DFT results

crystal	symmetry	system	theory	result
AgCu	P21/m	+0.75% [001] uniaxial strain	r²SCAN	DOS near E_F (about ±0.2 eV) 0.296 states/eV per atom; strain energy per atom 0.224 meV atom⁻¹; uniaxial tensile stress (negative in compression) 0.748 GPa
Hf2MoIn	P4/mmm	-	PBEsol+DMFT	calculated band-gap energy 0.0 eV